First-principles data

PBE0-D3(BJ)//ωB97X-D3(BJ) predicts that gaseous AsMe (name: methylarsenic) (remark: not checked against measurements) has a vertical ionisation energy (VIE) of 8.71 eV, a vertical electron affinity of 0.61 eV, an EA_adiab of 0.67 eV and a VDE of the anion of 0.67 eV.
r²SCAN+rVV10//rev-vdW-DF2 predicts that Al(CH₃)ClF(ads) → Al(CH₃)Cl(ads) + F(ads) on Al-terminated Al₃Ta(110) (remark: this method puts whole depositions too far uphill) has a ΔE_rxn (species adsorbed separately) of 0.80 eV.